formula & space group & case & functional & remark & result \\
\hline
pristine Ru(0001) & - & reaction PhCOOH → C7H5O2* + H* (by O-H scission; PhCOOH = benzoic acid), 1.01 nm² of surface per supercell & RPBE//r2SCAN+rVV10 & not checked against measurements & adsorbed-product state energy with respect to the isolated reactants -0.96 eV \\
a free-standing (101) film of 5 cation layers cut from tetragonal (P42/nmc) ZrO2 & - & indexed on a 3.6 × 3.6 × 5.2 Å cell, at +3% biaxial strain, bare & one-shot HSE06 on r2SCAN+rVV10 orbitals and geometries & this method missed its lab check; it may have no barrier to the lower form; only metastable; the k-mesh can miss a band edge & ionisation potential from the bulk valence band maximum averaged over the two faces 8.07 eV \\
an O vacancy near the interface of amorphous SiO2 on amorphous InGaZnO4 (model 2) & - & 1.2 Å into the amorphous InGaZnO4 from interface 1, at a site bonded to 1 In + 2 Zn & HSE06 & one site in one model; a metastable level; the glass itself may hold the carrier; this method missed its lab check; includes rebonding & vertical charge transition level above the VBM of amorphous InGaZnO$_{4}$ (charge +1 → 0) 3.20 eV; relaxation energy after the vertical transition from charge +1 to 0 1.07 eV; vertical charge transition level above the VBM of amorphous InGaZnO$_{4}$ (charge 0 → +1) 0.56 eV; relaxation energy after the vertical transition from charge 0 to +1 1.57 eV; ΔQ between the relaxed geometries of charge states +1 and 0 9.1 amu^½ Å \\
fluorinated β-Ga2O3(010), with 11.6 F per nm² & - & reaction Ga* + 3 F* + 2 pyridine(g) → Ga vacancy + GaF3(py)2(g) (py = pyridine) at a top Ga atom (originally bonded to 3 F and 2 O), 1.37 nm² cell & HSE06-D3(BJ)//r2SCAN+rVV10 & not checked against measurements; the surface is metastable, as it has a lower form & overall reaction energy per atom removed 1.77 eV \\
amorphous H$_{12}$Si$_{108}$ (a-Si:H, 10 at.% H) & - & reaction Si-Si + HF → Si-F + H-Si of one molecule with one Si-Si bond, at one 2.45 Å bond selected for its low-energy transition state, attacked Si coordinated to 4 Si, leaving Si to 4 Si at 102°, 114° and 118° to that bond & transition-state theory on r2SCAN+rVV10 & not checked against measurements; a learned potential made the glass; other bonds change too; some cells of the glass have a lower form; the highest of 4 saddles; a higher saddle may lie on the way; no tunnelling or back reaction & log10 of the rate in s⁻¹, normalized per bond, at the equilibrium gas loading for 1 bar and 400 °C 2.4; log10 of the rate in s⁻¹, normalized per bond, at the equilibrium gas loading for 1 bar and 900 °C 4.1 \\
indium gallium zinc oxide & P2/m, No. 10 & fluorine–magnesium defect pair (F$_{i}$–Mg$_{Zn}$), Ga and Zn ordered in rows, charge 0, spin 1/2, about C1 symmetry, nucleus: Ga with 4 O at 1.81 to 1.86 Å, 1.81 Å from the atom with the most spin & HSE06 & a lower, rearranged state exists; the isotropic part lacks core polarization & gallium-69 contact hyperfine constant -81.1 MHz; ⁶⁹Ga anisotropic hyperfine parameter b (A∥ = a + 2b) 0.48 MHz \\
pristine Ir(111) surface & - & reaction NH3 → NH2* + H* (dissociative adsorption), slab model with a 1.02 nm² lateral cell & transition-state theory on rev-vdW-DF2//r2SCAN+rVV10 & r2SCAN+rVV10 missed its lab check on barriers & log rate (base 10, s⁻¹ per free site) with the gas at 1 Torr as the initial state, at 300 °C 2.4; log rate (base 10, s⁻¹ per free site) with the gas at 1 Torr as the initial state, at 400 °C 2.5; log10 of the rate constant in s⁻¹ from the adsorbed state at 100 °C -2.7; log10 of the rate constant in s⁻¹ from the adsorbed state at 200 °C 0.6; log10 of the rate constant in s⁻¹ from the adsorbed state at 300 °C 2.7; log10 of the rate constant in s⁻¹ from the adsorbed state at 400 °C 4.2 \\
amorphous InGaZnO_x (In/Ga/Zn molar ratio 1/3/6) & - & O atom (bonded to 4 Zn; 3.62 Å from the defect) at an O vacancy (charge +2; the missing O was bonded to 1 Ga and 3 Zn; nearest metals Zn at 1.9 Å, Zn at 2.4 Å, Ga at 2.8 Å, Zn at 3.0 Å and Zn at 3.1 Å) & r2SCAN & such values missed their lab check; a learned potential made the glass & ¹⁷O quadrupole coupling constant (C_Q) 2.24 MHz; electric-field-gradient (EFG) asymmetry η 0.78 \\
trisilylamine adsorbed on bare Co(0001) & - & coverage 1.19 per nm², intact & r2SCAN+rVV10 & at best metastable, as a reacted form is lower in r2SCAN+rVV10 & shortest bond from adsorbate Si to surface Co 2.29 Å; shortest bond from adsorbate N to surface Co 2.20 Å; shortest bond from adsorbate H to surface Co 1.58 Å; largest Δd(Si-H) on adsorption 0.225 Å; largest Δd(Si-N) on adsorption 0.057 Å \\
magnesium-doped wurtzite ZnO (50% of cation sites) & - & (0001) film, equibiaxial strain +1%, one SQS realization (Zn$_{24}$Mg$_{24}$O$_{48}$), single polarization domain & r2SCAN & the same calculation in r2SCAN+rVV10 missed its lab check & clamped-film piezoelectric coefficient d$_{33}$,f along the film normal 10.72 pm/V \\
Si-C bond-breaking step in wet etching of low-k SiCOH (modeled by the SiF$_{3}$-CH$_{3}$ cluster) by aqueous OH⁻ & - & no further explicit waters, etchant at 1 mol/L, associative path & PBE0-D3(BJ)/SMD//B3LYP-D4 & this method missed its lab check; the change with temperature is unreliable; with so few waters the separated reactants lie too high, so the etchant seems too reactive & log10 of the reaction rate per bond in 1/s from the Eyring equation at 80 °C with 1 M etchant -8.4 \\
amorphous oxide of In and Zn in the atomic ratio 1:5 & - & Zn atom (bonded to 4 O; 3.80 Å from the defect) at an O vacancy holding one H (charge +1; as H on metal; the missing O was bonded to 4 Zn; nearest metals Zn at 2.0 Å, Zn at 2.1 Å, Zn at 2.2 Å, Zn at 2.6 Å and Zn at 3.6 Å) & HSE06 on r2SCAN geometries & such values missed their lab check; a learned potential made the glass; includes a lasting rearrangement of the glass & QCC C_Q for Zn-67 16.0 MHz \\
gaseous Al(C11H13N2O)(Me)2 (C11H13N2O has SMILES CC([O-])=CC(C)=NCc1ccccn1) & - & from the crystal with space group Pnma, 4 formula units per primitive cell & rev-vdW-DF2 & - & dipole moment 6.47 D; average aluminum–oxygen bond length 1.907 Å; average aluminum–nitrogen bond length 2.090 Å; average aluminum–carbon bond length 1.997 Å \\
amorphous InGaZnO_x (In/Ga/Zn molar ratio 2/1/1) & - & In atom (neighbours O at 2.12, 2.13, 2.17, 2.17 and 2.32 Å; nearest metal Zn at 2.97 Å; 2.09 Å from the defect) with the most spin in its sphere at an O vacancy (charge +1; the missing O was bonded to 3 In and 1 Zn; nearest metals In at 2.1 Å, Zn at 2.2 Å, In at 2.3 Å, In at 2.5 Å and Ga at 3.3 Å) & r2SCAN & not checked against measurements; a learned potential made the glass; it may ionize in a larger cell; this method's Ga and In couplings were 30 to 70% too small in two measured radicals; the isotropic part lacks core polarization; this form is never the stable one in HSE06 & isotropic hyperfine constant A$_{iso}$ of ¹¹⁵In 1520 MHz; ¹¹⁵In hyperfine coupling tensor principal component (smallest in magnitude) 1481 MHz; middle eigenvalue of the In-115 hyperfine matrix (ordered by magnitude) 1481 MHz; largest-magnitude eigenvalue of the In-115 hyperfine matrix 1599 MHz \\
amorphous InGaZnO_x (In/Ga/Zn molar ratio 2/2/1) & - & O atom (bonded to 1 In and 2 Ga; 3.76 Å from the defect) at interstitial H (charge -1; as a hydroxyl; nearest metals Ga at 2.7 Å, In at 2.7 Å, In at 2.8 Å, In at 2.9 Å and In at 3.1 Å) & r2SCAN & such values missed their lab check; a learned potential made the glass; metals trap two of the electrons, and in HSE06 such forms are almost never as stable as charge +1 & ¹⁷O quadrupole coupling constant (C_Q) 4.55 MHz; electric-field-gradient (EFG) asymmetry η 0.23 \\
two-atom system of uncharged Nb and Ru in free space & - & lowest-energy state found, zero impact parameter, as a function of c.m. collision energy & scalar-relativistic ωB97M-V & not checked against measurements & r$_{min}$ at 1000 eV 0.675 Å; r$_{min}$ at 3000 eV 0.4781 Å \\
alpha-aluminum(III) oxide & R-3c, No. 167 & fluorine atom occupying an oxygen lattice site, charge 0, spin 1/2, about C2 symmetry, nucleus: Al with 1 F at 1.78 Å and 5 O at 1.85 to 1.97 Å, 2.96 Å from the atom with the most spin, mean of 2 alike & HSE06 & this charge is never the stable one; the isotropic part lacks core polarization & aluminum-27 A-tensor principal value closest to zero 22.3 MHz; intermediate-magnitude principal component of A(²⁷Al) 22.6 MHz; principal ²⁷Al hyperfine coupling of largest magnitude 27.6 MHz \\
a-Si$_{3}$N$_{4}$ slab terminated by NH$_{2}$ (4.3 nm⁻²) and NH (4.3 nm⁻²) & - & reaction N-H* + MoCp2H2 → N-MoH2(C5H5)* + CpH (MoCp2H2 = bis(cyclopentadienyl)dihydridomolybdenum) at a full inhibitor layer of acetylacetone (enol) (bound by Hacac + NH2* → C5H7O2* + NH3; 3.4 per nm²), less one molecule per cell,, 1.16 nm² of surface per supercell & HSE06-D3(BJ)//r2SCAN+rVV10 & not checked against measurements; a spectator ligand has slipped on or left its metal; its edge-sharing tetrahedra may be unusually reactive; one patch of a glass that a learned potential made; the slab has a lower form & ΔE‡ relative to the separated reactants 2.89 eV; surface reaction barrier starting from the adsorbed state 3.66 eV; inhibitor-induced shift in transition-state energy (inhibited minus uninhibited surface, each at its best site) 1.47 eV \\
H-passivated Si(001)-2×1, except at the reaction site, with a single subsurface C atom just below that site & - & reaction Ge2H6(g) → GeH3* + GeH3* (dissociative adsorption) at the two atoms of one dimer (bare Si and bare Si), slab model with a 2.36 nm² lateral cell & transition-state theory on r2SCAN+rVV10 & this method missed its lab check on barriers; a lower path may exist & log10 of the rate constant in s⁻¹ from the adsorbed state at 800 °C 8.1; log10 of the rate constant in s⁻¹ from the adsorbed state at 1000 °C 8.7 \\
post-reactive complex for CH$_{3}$C(O)OH + Si(OCH$_{3}$)(OSiH$_{3}$)$_{3}$ → Si(OH)(OSiH$_{3}$)$_{3}$ + CH$_{3}$OC(CH$_{3}$)O (gas phase) & - & singlet; second reactant: a molecular model of a methoxy group; surface modeled: silica & r2SCAN-D4//ωB97X-D3(BJ) & not checked against measurements & relative enthalpy at 298 K (vs. separated reactants) -52.3 kJ/mol \\
gas-phase dissociative ionization e⁻ + BF3(SMe2) → BF2(SMe2)⁺ + F + 2 e⁻ & - & - & r2SCAN-D4//ωB97X-D3(BJ) & not checked against measurements & 0 K thermochemical threshold energy 12.40 eV \\
reaction HCOOH* + O* → HCOO* + OH* on the Mo(321) surface & - & - & rev-vdW-DF2 & this method missed its lab check & activation energy relative to the separately adsorbed reactants 0.16 eV \\
otherwise H-terminated Si(110) & - & reaction CH3* + H* → CH4(g) (recombinative desorption) at two top atoms that surface each other across a trough (Ge-CH3 and Ge-H), slab model with a 1.25 nm² lateral cell & rev-vdW-DF2//r2SCAN+rVV10 & not checked against measurements; a state with two lone dangling bonds may have a lower, spin-polarized form & net reaction energy to the desorbed, separated products 1.20 eV; E$_{rxn}$, adsorbed final state, no desorption 1.10 eV; ΔE$_{des}$ of the gaseous product 0.10 eV \\
the reaction NH* → H* + N* on Si-terminated TiSi(210) (axes b < c < a) & - & - & r2SCAN+rVV10//rev-vdW-DF2 & not checked against measurements & surface reaction energy ΔE, each adsorbate in its own cell 0.36 eV \\